orthorhombic GaInO5Sr2 [Pnma, no. 62] by r2SCAN meta-GGA -> density 5.56 g/cm^3, cohesive energy 5.06 eV atom⁻¹
CaPd6TiSe2S6 [R-3] by r2SCAN meta-GGA -> density 6.07 g/cm^3, energy relative to competing phases 92 meV atom⁻¹, cohesive energy 4.16 eV atom⁻¹, Fermi-level density of states 0.31 per eV per atom
monoclinic CCu2 [P21/m, no. 11] by r2SCAN meta-GGA -> density 6.54 g/cm^3, energy relative to competing phases 527 meV atom⁻¹, cohesive energy 4.61 eV atom⁻¹, Fermi-level density of states 0.33 per eV per atom
orthorhombic CoCs2O3 [Cmcm, no. 63] by r2SCAN meta-GGA -> density 4.62 g/cm^3, energy relative to competing phases 19 meV atom⁻¹, cohesive energy 3.89 eV atom⁻¹
ZnPdScF7 [P1] by r2SCAN meta-GGA -> density 4.45 g/cm^3, energy relative to competing phases 19 meV atom⁻¹, cohesive energy 4.46 eV atom⁻¹
NbN [Fm-3m] by r2SCAN meta-GGA -> density 8.27 g/cm^3, energy relative to competing phases 229 meV atom⁻¹, cohesive energy 6.70 eV atom⁻¹, Fermi-level density of states 0.44 per eV per atom [measured: density 8.4 g/cm³ (NaCl type), cohesive energy 7.405 eV per atom (NaCl type)]
orthorhombic GaPY2 [Cmcm, no. 63] by r2SCAN meta-GGA -> density 4.90 g/cm^3, energy relative to competing phases 12 meV atom⁻¹, cohesive energy 4.92 eV atom⁻¹, Fermi-level density of states 0.41 per eV per atom
monoclinic lithium hafnate (Li2HfO3) [C2/c, no. 15] by r2SCAN meta-GGA -> density 6.69 g/cm^3, energy relative to competing phases -23 meV atom⁻¹, cohesive energy 6.01 eV atom⁻¹ [measured: Li2HfO3 (Cc): density 6.54 g/cm³ (directly measured, not X-ray density)]